DFT results

1. Ge2N4Si (10-1) surface (space group P21/m, monoclinic): DFT-r2SCAN (remark: may be polar) specific surface energy 2.10 J m⁻²
2. Bi12Ca16NbS20Sc15 (01-18) surface (space group R3m, rhombohedral): r2SCAN+rVV10 specific surface energy 0.63 J m⁻²
3. AgHgCdTe3 (space group C2/m), (11-8) surface: r2SCAN+rVV10 specific surface energy 0.28 J m⁻²
4. lutetium zirconium nitride (Lu2ZrN2) (space group P-3m1, trigonal), (0001) slab: r2SCAN+rVV10 specific surface energy 1.53 J m⁻²
5. BaGe2LaPd4Si2 (112) surface (space group P4/mmm, tetragonal): DFT-r2SCAN specific surface energy 0.97 J m⁻²
6. barium magnesium oxide (BaMg2O3) (space group Immm, orthorhombic), (001) slab: DFT-r2SCAN specific surface energy 0.93 J m⁻²
7. Na-Cu-Cd-Ga compound NaCu4Cd2Ga5 (space group P4/mbm, tetragonal), (310) slab: DFT-r2SCAN specific surface energy 0.71 J m⁻²
8. Tl6HgMoP8O16F16 (space group C2/m), (101) surface: r2SCAN+rVV10 (remark: perhaps lowered by a distortion) specific surface energy 0.21 J m⁻²
9. Ag15Mg8InGe8Se32 (space group P2), (101) surface: DFT-r2SCAN specific surface energy 0.39 J m⁻²
10. La2Re2O (space group Fd-3m), (311) surface: DFT-r2SCAN specific surface energy 1.29 J m⁻²
11. GeSi7 (310) surface (space group P-43m, cubic): DFT-r2SCAN specific surface energy 1.51 J m⁻²
12. tantalum niobium oxide (TaNb38O40) (space group P4, tetragonal), (100) slab: DFT-r2SCAN specific surface energy 2.07 J m⁻²
13. AlBaO6SrTa (100) surface (space group P4/nmm, tetragonal): DFT-r2SCAN specific surface energy 1.39 J m⁻²
14. AcClS (001) surface (space group Pnma, orthorhombic): r2SCAN+rVV10 specific surface energy 0.63 J m⁻²
15. N8Rb3Si2W2 (101) surface (space group P-4m2, tetragonal): DFT-r2SCAN specific surface energy 0.92 J m⁻²
16. Li-Mn-Pd compound LiMnPd2 (space group Fm-3m, cubic), (221) slab: DFT-r2SCAN specific surface energy 1.42 J m⁻²
17. IrMgO8SbSnZn (110) surface (space group P212121, orthorhombic): DFT-r2SCAN specific surface energy 1.32 J m⁻²
18. H3ILi2O6 (21-30) surface (space group P63, hexagonal): r2SCAN+rVV10 (remark: perhaps lowered by a distortion) specific surface energy 0.63 J m⁻²
19. cesium indium sulfide (CsInS2) (space group C2/c, monoclinic), (111) slab: DFT-r2SCAN specific surface energy 0.35 J m⁻²
20. AlTi6O3 (space group P63/mmc), (0001) surface, another cut: DFT-r2SCAN specific surface energy 2.60 J m⁻²
21. G-phase Hf6Pd16Si7 (331) surface: DFT-r2SCAN specific surface energy 1.85 J m⁻²
22. Sc-Nb-Fe-Ni compound ScNbFe3Ni (space group R3m, rhombohedral), (11-23) slab: DFT-r2SCAN specific surface energy 2.25 J m⁻²
23. Ta6Ni16Ge3Si4 (space group I4/mmm), (101) surface, no spin: DFT-r2SCAN specific surface energy 2.32 J m⁻²
24. CuAl2PN4 (space group I-4), (102) surface: DFT-r2SCAN specific surface energy 2.27 J m⁻²
25. bismuth titanium oxide (Bi2Ti5O13) (space group P-1, triclinic), (10-2) slab: r2SCAN+rVV10 specific surface energy 1.18 J m⁻²
26. vanadium boride (V5B6) (space group I41/amd, tetragonal), (110) slab: DFT-r2SCAN specific surface energy 3.36 J m⁻²
27. sodium lutetium bismuth telluride (Na2LuBiTe4) (space group P2/c, monoclinic), (10-1) slab: r2SCAN+rVV10 specific surface energy 0.38 J m⁻²
28. barium lanthanum aluminum oxide (Ba2LaAlO5) (space group I4/mcm, tetragonal), (102) slab: DFT-r2SCAN (remark: perhaps lowered by a distortion) specific surface energy 0.45 J m⁻²
29. AgCu2O4 (space group P21/c), (110) surface: DFT-r2SCAN specific surface energy 0.82 J m⁻²
30. Na-La-Ga compound NaLa3Ga4 (space group Pmmn, orthorhombic), (001) slab, another cut: r2SCAN+rVV10 specific surface energy 0.38 J m⁻²
31. MnAlI3 (space group R-3), (0001) surface: r2SCAN+U+rVV10 specific surface energy 0.12 J m⁻²
32. Ge3Mg4MnO12 (0001) surface (space group R-3, rhombohedral): r2SCAN+U specific surface energy 1.13 J m⁻²